Simulation summary

When Sc2V3O6 (space group C2/m, No. 12) is calculated with HSE06, the V/N is 11 Å^3/atom.

Measurements on AgF (Fm-3m) find a band gap of 2.8 eV. We ran HSE06 on AgF (space group P63/mmc) and found that its calculated E_g is 1.5 eV.

We ran r2SCAN+rVV10 on CdZnTe2 (space group R3m) and found that its heat of formation is -0.5 eV atom⁻¹.

We ran r2SCAN on RbMgAs (space group P4/nmm, No. 129) and found that its magnetic moment is 0.0 μB/atom.